Simulation summary

With GGA-PBE, we obtain for WCrP₄ (Cm) an avg. NN distance at the Cr site (7 neighbors) of 2.399 angstrom.